## TiW4 (space group R-3m), (0001) surface, 4.6 Å film
DFT-PBE results
density of states within about 0.2 eV of the Fermi energy: 1.334 states/eV per atom

## InGaSe$_2$ (space group Cm)
PBE+D3(BJ) results
V/N: 24.6 Å3/atom

## CdHgSSe (space group R3m)
DFT-PBEsol results
ΔH$_f$: -0.41 eV atom⁻¹

## K3Na3B2S6 (space group P-1), Se substituting for S (site 2 of 3), 1 in 12
HSE06@PBE results
calculated maximum bandgap in the neighbourhood of the Fermi energy: 3.670 eV
calculated highest occupied to lowest unoccupied eigenvalue gap: 3.670 eV